We ran r²SCAN+rVV10 on an N atom (bonded to 2 C and W, and to Ta of the surface; one of 2 alike) of intact adsorbed W(NtBu)2(NMe2)2 on bare, distorted (100) surface of cubic TaN (adsorbate coverage of 0.65 per nm²) (remark: the thin slab distorts; the surface is metastable, as it has a lower form; at best metastable, as a reacted form is lower; a bond of the surface opens) and found that its min. N-C bond distance is 1.46 angstrom, its distance from N to its farthest bonded C neighbor is 1.47 angstrom, its N-W bond distance is 2.23 angstrom, its interatomic distance of the N-Ta bond (adsorbate to substrate) is 2.20 angstrom and its height z (z = 0 at the top heavy atom of the adsorbate-free surface) is 1.8 angstrom.
We ran r²SCAN+rVV10 on an N atom (bonded to 2 C and Si, and to Al of the surface) of intact adsorbed SiMe3(NMe2) on F-covered AlN(0001) (3 F per 4 topmost Al) (adsorbate coverage of 1.00 per nm²) (remark: the slab has an unscreened polarization field; a bond of the surface opens) and found that its min. N-C bond distance is 1.51 angstrom, its distance from N to its farthest bonded C neighbor is 1.52 angstrom, its N-Si bond distance is 1.91 angstrom, its interatomic distance of the N-Al bond (adsorbate to substrate) is 2.08 angstrom and its height z (z = 0 at the top heavy atom of the adsorbate-free surface) is 0.5 angstrom.
We ran r²SCAN+rVV10 on an N atom (in C6H17N3Zr; bonded to 2 C and Zr; accepting an H bond from O) of the adsorbed product of the step O-Zr(NMe2)3* + O → O-Zr(NMe2)2(NMeCH2)* + OH (earlier: Zr(NMe2)4 binds at O-H and loses NMe2 as HNMe2) on α-cristobalite SiO2(101) with 4.9 single silanols per nm² (coverage 0.61 per nm²) (remark: the product may have lower forms) and found that its min. N-C bond distance is 1.37 angstrom, its distance from N to its farthest bonded C neighbor is 1.46 angstrom, its N-Zr bond distance is 2.23 angstrom, its length of the hydrogen bond accepted from oxygen, measured between H and the acceptor is 1.74 angstrom and its height z (z = 0 at the top heavy atom of the adsorbate-free surface) is 1.6 angstrom.
When an N atom (in C2H7NSi; bonded to 2 C and Si; accepting an H bond from O) of the adsorbed product of the step O-H* + O-SiH(NMe2)2* → (O)2SiH(NMe2)* + HNMe2 (earlier: SiH(NMe2)3 binds at O-H and loses NMe2 as HNMe2) on non-crystalline InGaZnO$_4$ carrying 6.9 OH per nm² of surface (adsorbate coverage of 0.86 per nm²) is calculated with r²SCAN+rVV10 (remark: one small patch, and a learned potential made the glass; the surface is metastable, as it has a lower form; the product may have lower forms), the min. N-C bond distance is 1.45 angstrom, the distance from N to its farthest bonded C neighbor is 1.46 angstrom, the N-Si bond distance is 1.75 angstrom, the length of the hydrogen bond accepted from oxygen, measured between H and the acceptor is 2.11 angstrom and the height z (z = 0 at the top heavy atom of the adsorbate-free surface) is 0.0 angstrom.
We ran r²SCAN+rVV10 on an N atom (bonded to 2 C and Sn, and to Si of the surface) of intact adsorbed Sn(NMe2)4 on Si(100)-(2×1), with one F on each dimer atom (coverage 0.85 per nm²) (remark: at best metastable, as a reacted form is lower) and found that its min. N-C bond distance is 1.47 angstrom, its distance from N to its farthest bonded C neighbor is 1.49 angstrom, its N-Sn bond distance is 2.29 angstrom, its interatomic distance of the N-Si bond (adsorbate to substrate) is 1.91 angstrom and its height z (z = 0 at the top heavy atom of the adsorbate-free surface) is 0.2 angstrom.